Computed values

With DFT (r2SCAN), we obtain for monoclinic Cu3GaO3 (space group C2/m, #12) (remark: the magnetic order is undecided) a maximum local moment m_max of 0.61 μ_B, a saturation magnetization of 0.06 T, an abs(P(E_F)) of 34 % and a FM stabilisation energy against the most favourable competing order of 0.0 meV per magnetic atom.

With DFT (r2SCAN), we obtain for PaNiAg4 (space group P2/m) (remark: the magnetic order is undecided) a maximum local moment m_max of 0.43 μ_B, a saturation magnetization of 0.01 T, an abs(P(E_F)) of 4 % and a FM stabilisation energy against the most favourable competing order of 0.0 meV per magnetic atom.

Calculations on Rb2SrMn4P4 (space group R-3m) with r²SCAN+rVV10 yield a maximum local moment m_max of 3.81 μ_B, a saturation magnetization of 0.00 T, an abs(P(E_F)) of 0.00 % and a FM stabilisation energy against the most favourable competing order of -341 meV per magnetic atom.

With r²SCAN+U, we obtain for triclinic YMo16O44 (space group P1, #1) a maximum local moment m_max of 1.34 μ_B and a saturation magnetization of 0.01 T.